First-principles data

SrCa2SSe2 (Immm, #71) / DFT (r2SCAN) / mean electronic relative permittivity 4.808 / long-wavelength refractive index (mean over directions) 2.193
Ca2S5O (C2) / DFT (PBEsol) (remark: doubtful: the cell and its end members may not have kept one structure) / energy of mixing from CaO3 and CaS3 in the Aea2 structure 74.76 meV/atom
SrCO3 (C2/m), on the lattice of BaCO3 / r²SCAN+D3(BJ) / calculated smallest direct gap 4.450 eV
Zn2SnSiAs4 (I-42m), +1.6% biaxial strain in the (001) plane, other dimensions held / DFT (PBEsol) / lowest optical phonon at the zone centre (negative if imaginary) 66.77 cm⁻¹
Ti6AlSiC4 (P-6m2, #187) / vdW-DF2 / volume 13.0 Å³/atom
CoSb2-type IrN2 / hybrid DFT (HSE06) / volume 9.0 Å³/atom
Cd2BeS2Te (P3m1) / DFT (r2SCAN) (remark: without LO-TO splitting) / top optical phonon 498 cm-1
Pd2CuSn2 (P-3m1, #164), on the lattice of Pd2AgSn2 / BEEF-vdW / lowest optical phonon at the zone centre (negative if imaginary) 53.15 cm⁻¹
antiperovskite Ti3AlC / DFT (r2SCAN) / energy of formation -0.69 eV/atom
SrVF6 (R-3m), +1% biaxial strain in the (11-20) plane / DFT (r2SCAN) / volume 12.7 Å³/atom
SrPtCu (P-6m2, #187) / PET-OMAD-S (machine-learned potential) / bulk modulus 75 GPa
InSbO3 (Pna21, #33) / DFT (PBEsol) / mean electron mass 1.10 m_e
SnTe (R-3m), -0.75% biaxial strain in the (0001) plane / rVV10 / calculated band gap 0.00 eV; vs experiment: unstrained SnTe (NaCl type, Fm-3m): band gap = 0.18 eV (at L)
CaAuC2 (Amm2, #38) / HSE03 / volume 15.3 Å³/atom
Ru5Ni (P-6m2) / hybrid DFT (HSE06) / density of states within about 0.2 eV of the Fermi level 0.691 states/eV per atom
W5Mo4 (I4/mmm, #139), at 10 GPa / MACE-MPA-0 (machine-learned potential) / lowest optical phonon at the zone centre (negative if imaginary) 123.3 cm⁻¹